Calculated properties

## CHOH/HfN(100) with mixed Hf/N termination
rev-vdW-DF2 results
shortest C-Hf distance (adsorbate C, surface Hf): 2.18 angstrom
shortest O-Hf distance (adsorbate O, surface Hf): 2.31 angstrom
C–H bond length in the adsorbate: 1.10 angstrom
C–O bond length in the adsorbate: 1.47 angstrom
O–H bond length in the adsorbate: 0.97 angstrom